tetragonal V5Ga3 [I-4m2, #119], H_i^0 defect, 32-site supercell by r2SCAN => maximum host-atom displacement 0.114 angstrom
tetragonal Pt2CuAl [P4/mmm, #123], Ga_Cu defect, 1-in-8 replacement by HSEsol => density of states N(E) averaged over approximately EF ± 0.4 eV 0.173 states/eV per atom
orthorhombic magnesium molybdate [Cmcm, #63], V_Mg^0 defect, 36-site supercell by BEEF-vdW => total magnetization of the cell 2 Bohr magnetons, highest spin moment of any atom 0.439 Bohr magnetons
orthorhombic Zr3RhN (110) [Cmcm, #63], thickness t = 9.4 Å by HSE06 => density of states N(E) averaged over approximately EF ± 0.2 eV 0.621 states/eV per atom
hexagonal TiNiSi [P-62m, #189] by r2SCAN => density of states N(E) averaged over approximately EF ± 0.2 eV 0.581 states/eV per atom
orthorhombic Au4In3Sb [Pmm2, #25] by r2SCAN => lattice constant a 3.910 angstrom, lattice constant b 4.128 angstrom, unit cell dimension c 10.68 angstrom
tetragonal CuGa4Al [I4/mcm, #140], V_Al^0 defect, 24-site supercell, all Δμ = 0 relative to the elemental phases by BEEF-vdW (remark: doubtful: it includes the strain energy of another functional's geometry) => formation enthalpy -0.33 eV
tetragonal ScHfZn2 [P4/mmm, #123], Sc_Zn^0 defect, 32-site supercell by r2SCAN => density of states N(E) averaged over approximately EF ± 0.4 eV 0.804 states/eV per atom